DFT results

formula	symmetry	case	theory	e²qQ/h for ⁶⁹Ga [MHz]	η_EFG	net spin within the atom's Voronoi cell [electrons]	atomic s spin population ρ_s (PAW sphere) [electrons]	p-projected spin magnetization within the atom's PAW sphere [electrons]
wurtzite gallium nitride	P63mc	Sc-on-Ga substitution adjacent to a Fe-on-Ga substitution, charge +1, spin 2, about C1 symmetry, nucleus: Ga with 4 N at 1.93 to 2.00 Å, 3.18 Å from the atom with the most spin	DFT-HSE06	20.0	0.10	0.012	0.004	0.010